compound; space group; system; functional; remark; formation enthalpy change of the defect in charge state +1 with -2% equibiaxial strain in the (001) plane, Fermi energy at the valence-band edge [meV]
rhombohedral LaAlO3; R-3c; Si_{Al}–Mg_{Al} center, ground-state structure at each charge state q; HSE06; "rough, as the host's stress is far from linear; the supercell may bias an open shell's anisotropy; it may have changed its form; not checked against measurements"; 225